bare Cu(111) surface, surface Cu atom (bonded to 9 Cu, and to Cl of the adsorbate; 0.1 Å above the adsorbate-free surface's top heavy atom; one of 3 alike) beside intact adsorbed TaCl5, surface coverage 1.14 nm⁻² | r2SCAN ΔSCF on r2SCAN+rVV10 geometries (remark: its lab check passed, but had no case like this) | Cu 2p3/2 XPS peak position on a Fermi-referenced binding-energy scale calibrated with one measured line 932.69 eV | Cu 2p3/2 binding energy shift relative to the substrate peak -0.11 eV | Cu 2p3/2 initial-state shift vs. the substrate line -0.15 eV | Cu 2p3/2 final-state shift vs. the substrate line 0.04 eV